{"compound": "Ag2HgGeTeS3", "space_group": "Cm", "method": "r2SCAN+rVV10", "theoretical band gap [eV]": 0.23}
{"compound": "KMg(NH)(NH₂)", "space_group": "Pnma", "method": "r²SCAN", "vibrational free energy (50 K) [meV/atom]": 156, "vibrational free energy (100 K) [meV/atom]": 154, "vibrational free energy (200 K) [meV/atom]": 146, "vibrational free energy (298 K) [meV/atom]": 131, "vibrational free energy (600 K) [meV/atom]": 55, "vibrational free energy (1000 K) [meV/atom]": -92}
{"compound": "Sr₃Sc₂TeO₉", "space_group": "P-3m1", "system": "conduction electrons", "method": "r2SCAN + spin-orbit coupling", "Seebeck coefficient at 300 K (doping 1e+18 per cm³) [μV/K]": -567, "Seebeck coefficient at 300 K (doping 1e+19 per cm³) [μV/K]": -376, "Seebeck coefficient at 300 K (doping 1e+20 per cm³) [μV/K]": -226, "Seebeck coefficient at 300 K (doping 1e+21 per cm³) [μV/K]": -113}
{"compound": "kesterite-type Cu₂ZnGeS₄", "method": "r²SCAN", "rms displacement along one axis at 0 K (Cu) [Å]": 0.052, "rms displacement along one axis at 0 K (Zn) [Å]": 0.048, "rms displacement along one axis at 0 K (Ge) [Å]": 0.040, "rms displacement along one axis at 0 K (S) [Å]": 0.049}